A surface N atom (bonded to 2 Si, and to Zn of the adsorbate; level with the adsorbate-free surface's top heavy atom; one of 2 alike) beside reacted ZnEt2 (split into C2H5Zn (on N) and C2H5 (on Si)) on bare β-Si3N4(10-10) (coverage 0.76 per nm²) was studied in HSE06 ΔSCF on r2SCAN+rVV10 geometries (remark: its lab check passed, but had no case like this; other products may be lower), where its N 1s BE (vs. E_vac of the adsorbate-free surface, one-point calibration to experiment) equals 401.93 eV and its EB(N 1s) − EB(substrate N 1s) equals -1.66 eV.